| compound | system | method | remark | log10(k_1/s⁻¹), forward step, T = 200 °C | log10(k_1/s⁻¹), forward step, T = 300 °C | log10(k_1/s⁻¹), forward step, T = 400 °C | log₁₀(k_−1/s⁻¹), reverse step, per site with θ = 1 for each reacting adsorbate, T = 300 °C |
|---|---|---|---|---|---|---|---|
| the reaction CH3CH2OH* → CH3CHOH* + H* on Mo(110) precovered with 1.8 CH2CHCHCH2 per nm² | 1.12 nm² cell | harmonic transition-state theory on rev-vdW-DF2 | this method missed its lab check on clean surfaces' barriers | 7.5 | 8.4 | 9.1 | 3.5 |
| bond scission of adsorbed CH3CH2C(O)CHCCHCHCH that gives CH3CHC(O)CHCCHCHCH* and H* on ruthenium (0001) | - | harmonic transition-state theory on r²SCAN+rVV10//rev-vdW-DF2 | the same calculation in rev-vdW-DF2 missed its lab check on barriers | 11.9 | 12.0 | 12.1 | 5.9 |